According to DFT-PBE, a (112̄0) slab of rhombohedral CoFe (R3̄m) (5.0 Å film) has an E_vac − EF of 3.38 eV.

Experiment gives VO2 (P21/c) a work function of 4.81 eV. According to DFT-PBE, a (001) slab of tetragonal rutile VO₂ (5.7 Å film) has an E_vac − EF of 4.87 eV.

At the r²SCAN+rVV10 level, a (112̄0) slab of hexagonal Pd₂BiSb (P6̄m2) (8.4 Å film) shows an E_vac − EF of 4.66 eV.

According to DFT-PBEsol, a (110) slab of η-AuSn₄ (Ccce) (8.5 Å film) has an E_vac − EF of 4.15 eV.

Measurements on Ni (Fm-3m) find a work function of 5.01 eV (outgassed surface, photoelectric threshold). According to DFT-PBEsol, the (0001) surface of hcp Ni (P63/mmc) (16.1 Å film) has an E_vac − EF of 5.23 eV.

At the DFT-PBEsol level, a (100) slab of cubic Li₂AgCd (F4̄3m) (6.9 Å film) shows an E_vac − EF of 3.67 eV.

According to DFT-r2SCAN, a (010) slab of orthorhombic W₃SiGe₅ (Fmm2) (21.2 Å film) has an E_vac − EF of 4.36 eV.

According to DFT-PBEsol, a (112̄0) slab of hexagonal MnBi (P6₃/mmc) (4.1 Å film) has an E_vac − EF of 4.13 eV.

At the DFT-PBE level, a Cd-for-Ga substitution in a sheet of InGa₂Al₃Te₆ (1 in 6) (remark: doubtful) shows an E_vac − EF of 4.86 eV.

According to DFT (LDA), a (111) slab of L12 YIn₃ (5.3 Å film) has an E_vac − EF of 3.78 eV.

At the DFT-PBEsol level, a (001) slab of monoclinic OsSbSe (P2₁/c) (8.9 Å film) shows an E_vac − EF of 4.66 eV.

According to DFT-PBE, a (010) slab of orthorhombic NiGe (Pmmn) (6.7 Å film) has an E_vac − EF of 4.54 eV.

According to DFT-PBEsol, the (11-20) surface of YSc (P-6m2) (3.4 Å film) has an E_vac − EF of 2.84 eV.

At the DFT (LDA) level, the (100) surface of Si3CGe2 (I-4m2) (5.4 Å film) shows an E_vac − EF of 5.02 eV.

At the RPBE level, a thin (112̄0)-oriented layer of PdAu (about 8 Å thick ({110} on the underlying cubic axes), with Pt for the outermost Pd) shows an E_vac − EF of 5.05 eV.

At the DFT (LDA) level, the (100) surface of TiCoNiSi6 (I4mm) (3.6 Å film) shows an E_vac − EF of 4.89 eV.